{"compound": "orthorhombic CaLa2Zn", "space_group": "Immm", "system": "(001)-oriented surface, 18.4 Å thick film", "method": "DFT-HSE06", "calculated band-gap energy [eV]": 0.00}